First-principles data

PBE0 gives ScGa3O6 [R3, no. 146] a mean atomic volume of 10.1 Å³ per atom.

r2SCAN gives YCoWO6 [Pna21] a mean atomic volume of 11.0 Å³ per atom.

HSE06 predicts that CaSb2O4 [P42/mbc] has a mean atomic volume of 19.0 Å³ per atom.

r²SCAN+U gives Cu2SiF6 [Pa-3] a mean atomic volume of 13.2 Å³ per atom.